We ran rVV10+SOC on a (110)-oriented surface of tetragonal TiAuAl (I4mm) (slab thickness = 4.1 Å) (remark: doubtful: it includes the strain energy of another functional's geometry) and found that its surface energy is 1.53 J/m2.
We ran rVV10 on a neutral native germanium interstitial in rhombohedral Sc2Ge2Te5 (R3m) (36-atom host supercell, chemical potentials taken from the elemental phases) and found that its formation energy is 0.90 eV.
When the (010) surface of CaPdGe (P21/c) (5.7 Å film) is calculated with PET-MAD-S 1.6 (machine-learned potential), the surface energy is 1.10 J/m2.
We ran SOGGA11 on phosphorus substituting for carbon in tetragonal Hf3Zr2CN4 (I4mm) (site fraction 1/5) (remark: doubtful: it includes the strain energy of another functional's geometry) and found that its substitution energy is 1.95 eV.